Compound; Space group; Method; Magnetic moment per atom [μB per atom]
Li₂BaSrBi₂; P-6m2; r²SCAN+rVV10; 0.00
Zn₃F₇; Cmmm; DFT-PBEsol; 0.00
KBa₂Se₂Cl; P3m1; vdW-DF-cx; 0.00
NaNbS2; P63/mmc; DFT-r2SCAN; 0.00